DFT results

Σ3 (111)[1-10] symmetric tilt grain boundary in fcc Cu, pulled along its normal at 0 K with the lateral lattice held, 12-site bicrystal 2.5 Å across at its narrowest with boundaries 12 Å apart / DFT-r2SCAN (remark: not checked against measurements; too small to tell from the scatter between runs) / change in the ideal tensile strength from the perfect crystal's (that being pulled the same way in its smallest cell): -0.3 %